* bare Mo(110) versus aminated monoclinic HfO2(001), with 3.8 bridging NH2 and 3.8 bridging OH per nm², initial uptake of MoO2Cl2 with no inhibitor, precursor pressure of 10 Pa: transition-state theory on optB88-vdW//r²SCAN+rVV10 (no better than guessing on published processes) (remark: r2SCAN+rVV10 missed its lab check on sticking probabilities; first steps on ideal surfaces, not a film's selectivity; the slab has a lower form; this approach missed its lab check on selectivity; uptake on Mo(110) may be too high; uptake on nitrided HfO2 may be too high) log10 of the uptake rate on Mo(110) over that on nitrided HfO2 (250 °C) 0.1, log10 of the uptake rate on Mo(110) over that on nitrided HfO2 (400 °C) 0.6